Calculations on N2H4/Ir(111) (methylcyclopentadienyl precoverage 1.2 nm⁻²) (supercell area of 1.61 nm²) with rev-vdW-DF2 yield a nearest surface Ir distance from adsorbate N of 2.14 angstrom, a N–H bond distance in the adsorbate of 1.03 angstrom and a N-N bond length of the adsorbed species of 1.45 angstrom.